Computed values

Calculations on a surface O atom (bonded to H, and to C of the adsorbate; accepting an H bond from O, donating an H bond to O; 1.0 Å above the adsorbate-free surface's top heavy atom) beside reacted HCHO (turned into CH3O2 (with OH from the slab, on Si)) on hydroxylated α-cristobalite SiO2(101) (single silanols, 4.9 OH/nm²) (surface coverage 0.61 nm⁻²) with r²SCAN+rVV10 (remark: other products may be lower) yield a d_O-H of 0.97 angstrom, a substrate–adsorbate bond distance d(O–C) of 1.40 angstrom, a H-to-acceptor separation in the H bond donated to oxygen of 1.86 angstrom and a H···A contact length of the accepted hydrogen bond (D = O) of 1.83 angstrom. Calculations on a surface O atom (bonded to H and Hf, and to Mo of the adsorbate; accepting an H bond from O; 1.8 Å below the adsorbate-free surface's top heavy atom) beside the adsorbed product of the step O-H* + MoO2Cl2 → O-MoO2Cl* + HCl on HfO2 (amorphous, 6.7 surface OH per nm²) (surface coverage 0.84 nm⁻²) with r²SCAN+rVV10 (remark: one small patch, and a learned potential made the glass; the product may have lower forms) yield a d_O-H of 0.97 angstrom, a d_O-Hf of 2.21 angstrom, a substrate–adsorbate bond distance d(O–Mo) of 2.12 angstrom and a H···A contact length of the accepted hydrogen bond (D = O) of 2.18 angstrom. Calculations on a surface O atom (bonded to H and Al, and to Al of the adsorbate; donating 2 H bonds to O; 0.2 Å above the adsorbate-free surface's top heavy atom) beside the adsorbed product of the step O-H* + O-AlMe2* → (O)2AlMe* + CH4 (earlier: AlMe3 monomer binds at O-H and loses Me as CH4) on hydroxylated (0001) surface of α-Al2O3 with a bridging OH density of 15.3 nm⁻² (surface coverage 0.73 nm⁻²) with r²SCAN+rVV10 (remark: the product may have lower forms) yield a d_O-H of 0.98 angstrom, a d_O-Al of 1.87 angstrom, a substrate–adsorbate bond distance d(O–Al) of 1.87 angstrom and a H-to-acceptor separation in the shortest hydrogen bond donated to oxygen of 2.06 angstrom.